DFT results

ZrSiO4 [I41/amd], La on Zr's site next to interstitial H, charge -1, spin 1/2, about C1 symmetry, nucleus: O with 1 Si at 1.61 Å and 2 Zr at 2.18 to 2.21 Å, 2.21 Å from the atom with the most spin | PBEsol on HSE06 geometries (remark: this charge is never the stable one) | isotropic part of the ¹⁷O hyperfine tensor: 5.81 MHz | axial component of the ¹⁷O hyperfine tensor, (A∥ − A<sub>iso</sub>)/2: -1.06 MHz | e²qQ/h for ¹⁷O: -2.41 MHz | net unpaired spin inside the atomic Voronoi polyhedron: 0.035 electrons
cubic yttrium oxide [Ia-3], Si<sub>Y</sub>-Si<sub>Y</sub> complex, charge +1, spin 1/2, on the Y site with 6 O at a mean 2.28 Å and the Y site with 6 O at a mean 2.28 Å, about C1 symmetry, nucleus: O with 1 Si at 1.66 Å and 3 Y at 2.56 to 2.81 Å, 2.56 Å from the atom with the most spin | r²SCAN on HSE06 geometries (remark: this charge is never the stable one; in a test radical the isotropic part was over 25% off the all-electron value) | isotropic part of the ¹⁷O hyperfine tensor: -32.2 MHz | axial component of the ¹⁷O hyperfine tensor, (A∥ − A<sub>iso</sub>)/2: -1.57 MHz
monoclinic hafnium oxide, La<sub>Hf</sub>-Lu<sub>Hf</sub> complex, charge -1, spin 1/2, about C1 symmetry, nucleus: O with 1 Hf at 2.07 Å, 1 O at 2.13 Å, 1 Lu at 2.14 Å and 1 La at 2.30 Å, with the most spin | PBEsol on HSE06 geometries (remark: this charge is never the stable one) | isotropic part of the ¹⁷O hyperfine tensor: -35.8 MHz | axial component of the ¹⁷O hyperfine tensor, (A∥ − A<sub>iso</sub>)/2: -71.0 MHz | e²qQ/h for ¹⁷O: -7.09 MHz | net unpaired spin inside the atomic Voronoi polyhedron: 0.443 electrons
α-quartz silica [P3<sub>2</sub>21], Ga<sub>Si</sub>-Mg<sub>Si</sub> complex, charge 0, spin 1/2, about C1 symmetry, nucleus: O with 1 O at 1.33 Å and 1 Si at 1.72 Å, 1.33 Å from the atom with the most spin | DD-PBE0 on HSE06 geometries | isotropic part of the ¹⁷O hyperfine tensor: -41.3 MHz | axial component of the ¹⁷O hyperfine tensor, (A∥ − A<sub>iso</sub>)/2: -56.5 MHz | e²qQ/h for ¹⁷O: -14.4 MHz | net unpaired spin inside the atomic Voronoi polyhedron: 0.288 electrons
corundum (alumina), Ni<sub>i</sub> defect, charge +2, spin 1, about S6 symmetry, nucleus: O with 4 Al at 1.90 to 2.08 Å and 1 Ni at 1.97 Å, 1.97 Å from the atom with the most spin, mean of 6 alike | HSE06 | isotropic part of the ¹⁷O hyperfine tensor: -20.7 MHz | axial component of the ¹⁷O hyperfine tensor, (A∥ − A<sub>iso</sub>)/2: -6.76 MHz | e²qQ/h for ¹⁷O: 2.13 MHz | electric field gradient asymmetry parameter: 0.38 | net unpaired spin inside the atomic Voronoi polyhedron: 0.060 electrons | PAW-sphere s spin population of the atom: 0.005 electrons
magnesium oxide [Fm-3m], F<sub>O</sub>-Sc<sub>Mg</sub> complex, charge +1, spin 1/2, about C2v symmetry, nucleus: O with 5 Mg at 2.04 to 2.12 Å and 1 Sc at 2.16 Å, 2.16 Å from the atom with the most spin | HSE06 | isotropic part of the ¹⁷O hyperfine tensor: 1.27 MHz | axial component of the ¹⁷O hyperfine tensor, (A∥ − A<sub>iso</sub>)/2: -4.53 MHz | e²qQ/h for ¹⁷O: -0.71 MHz | electric field gradient asymmetry parameter: 0.08 | net unpaired spin inside the atomic Voronoi polyhedron: 0.039 electrons | p-orbital spin population in the atom's PAW sphere: 0.011 electrons
HfZrO4 [Pc], F on O's site next to La on Zr's site, polar orthorhombic phase, Hf and Zr in alternate (001) planes, charge +1, spin 1/2, on the O site with 2 Hf and 1 Zr at a mean 2.11 Å, about C1 symmetry, nucleus: O with 2 Zr at 2.03 to 2.18 Å and 1 Hf at 2.14 Å, 4.55 Å from the atom with the most spin | r²SCAN on HSE06 geometries (remark: a lower, rearranged state exists; in a test radical the isotropic part was over 25% off the all-electron value) | isotropic part of the ¹⁷O hyperfine tensor: -3.70 MHz | axial component of the ¹⁷O hyperfine tensor, (A∥ − A<sub>iso</sub>)/2: -4.13 MHz
m-zirconia, C<sub>O</sub>-Cl<sub>O</sub> complex, charge 0, spin 1/2, on the O site with 4 Zr at a mean 2.21 Å and the O site with 3 Zr at a mean 2.09 Å, about C1 symmetry, nucleus: O with 3 Zr at 2.04 to 2.18 Å, 4.27 Å from the atom with the most spin | r²SCAN on HSE06 geometries (remark: this charge is never the stable one; in a test radical the isotropic part was over 25% off the all-electron value) | isotropic part of the ¹⁷O hyperfine tensor: -5.49 MHz | axial component of the ¹⁷O hyperfine tensor, (A∥ − A<sub>iso</sub>)/2: -2.62 MHz